We ran GGA-PBEsol on interstitial zinc (Zn_i) in cubic diamond (C) (in the q = +2 charge state) (remark: from a small supercell, whose images affect the defect strongly) and found that its interatomic separation r(Zn-C) for the 4 C atoms closest to Zn is 1.74 Å, its radial force constant kr between Zn and each of its 4 nearest C neighbours is 29.2 eV/Å², its distance from Zn to each of its 5th through 10th closest C neighbors is 1.92 Å and its k_stretch(Zn–C) for the 5th–10th nearest C is 13.4 eV/Å².